crystal  space group  theory  result
Bi2RuO6  C2/m  r2SCAN  maximum integrated spin magnetization within an atomic sphere 0.64 Bohr magnetons
TaCu  Pmmn  r2SCAN  unscreened intraband plasma energy 4.37 eV; smallest eigenvalue of the unscreened plasma frequency tensor 3.39 eV; energy of the lowest plasmon mode 18.51 eV; α$_{s}$ (opaque sample) 44 %; visible transmittance T$_{vis}$ at a film thickness of 10 nm 18 %; hyperbolic spectral bandwidth Δ(ħω) 0.00 eV
ZrFeIr  Imma  r2SCAN  density of states at the Fermi level 0.54 per eV per atom
LaSnTe  I4/mmm  r2SCAN+rVV10  (ρλ)_max (worst transport axis) 81.8 ×10⁻¹⁶ Ω m²
La2Cu4Zn3In  P-4m2  r2SCAN  L* 84; a* coordinate in CIELAB color space -1; CIELAB b* 8; metric chroma C*$_{ab}$ 8
K$_{2}$CuFe(CN)$_{6}$  C2/m  r2SCAN  conduction-band density-of-states effective mass 9.4 m_0; effective density of states in the conduction band at 300 K 7.3e+20 cm^-3; energy difference from the first conduction band to the next with the same spin 3.40 eV; energy of the opposite-spin conduction band minimum above the CBM 3.36 eV; hole mass 4.4 m_0; density-of-states mass m$_{d}$* for holes 4.5 m_0
Al2(Se2O5)(SeO3)2  Pc  r2SCAN  mean atoms-in-molecules (AIM) charge on Al 2.60 e; mean atoms-in-molecules (AIM) charge on Se 2.16 e; mean atoms-in-molecules (AIM) charge on O -1.26 e
Sc$_{2}$Mg$_{3}$Pt$_{4}$  C2/m  r2SCAN  compression modulus 121 GPa
BaPtSnSi$_{2}$  I4mm  r2SCAN  average interband ε₂ between 800 and 2500 nm 26
ScNbFe$_{4}$  F$\bar{4}$3m  r2SCAN  interband imaginary permittivity ε″ at 3 eV 18; interband imaginary permittivity ε″ at 5 eV 10
CoPO4  Pnma  r2SCAN+U  net spin moment 0.00 μ_B/atom
KAm(NH$_{2}$)$_{4}$  C2/c  r2SCAN  conduction-band effective mass 6.70 m_0
ScZrSe  Cmcm  r2SCAN  compression modulus 89 GPa
PtB$_{2}$S$_{4}$O$_{16}$  P$\bar{1}$  r2SCAN+rVV10  compression modulus 28 GPa
BaAg$_{5}$Se$_{4}$  Immm  r2SCAN+rVV10  compression modulus 54 GPa
Na$_{3}$AgGe  Cmcm  r2SCAN  E$_{f}$ -0.12 eV/atom
Sc$_{6}$FeAs$_{2}$  P$\bar{6}$2m  r2SCAN  (ρλ)_max (worst transport axis) 32.2 ×10⁻¹⁶ Ω m²; current spin polarization 27 %
BaCu(SeO4)2  P-1  r2SCAN+U  calculated smallest direct band-gap energy E$_{g}$,dir 2.37 eV
Am$_{2}$O$_{2}$Se  P$\bar{3}$m1  r2SCAN  volume-specific absorption cross-section σ$_{abs}$/V of a small sphere in H₂O (400–700 nm) 2.8 μm²/μm³; volume-specific absorption cross-section σ$_{abs}$/V of a small sphere in H₂O (700–1350 nm) 15 μm²/μm³
Zn$_{3}$In  Cmcm  r2SCAN  mean atoms-in-molecules (AIM) charge on Zn -0.07 e; mean atoms-in-molecules (AIM) charge on In 0.22 e
Sr$_{2}$Fe(CO$_{3}$)F$_{5}$  P2$_{1}$/c  r2SCAN+U  elastic tensor component C$_{11}$ 98.4 GPa; elastic tensor component C$_{12}$ 52.5 GPa; elastic tensor component C$_{13}$ 46.8 GPa; elastic tensor component C$_{22}$ 79.9 GPa; elastic tensor component C$_{23}$ 25.7 GPa; elastic tensor component C$_{33}$ 131 GPa
MgCr$_{6}$P$_{4}$  P$\bar{6}$m2  r2SCAN  plasma energy 1.57 eV; RMS Fermi velocity 1.58 ×10⁵ m/s; ρλ 35.8 ×10⁻¹⁶ Ω m²; minimum plasma frequency 1.04 eV; largest principal plasma frequency 2.28 eV; ρ × λ (best axis) 19.4 ×10⁻¹⁶ Ω m²
filled skutterudite NdRu4P12  -  r2SCAN  real part ε$_{1}$ of the complex permittivity for 633 nm light 21; dielectric loss factor ε″ at 633 nm wavelength 11
Mg$_{2}$NbPd$_{3}$Sb$_{3}$  Cc  HSE06  calculated band gap E$_{g}$ 0.70 eV